Neutral Liᵢ in Ba₂MgP₂ (Ibam) (30-atom cell, chemical potentials of the pure elements) was studied in DFT (PBEsol), where its E_form equals 0.29 eV.
Zn_In (4-fold site) in In₃O₄ (I4₁/amd) (sublattice concentration 1/12) was studied in DFT (PBEsol), where its N(E) within ~0.4 eV of EF equals 0.130 states/eV per atom.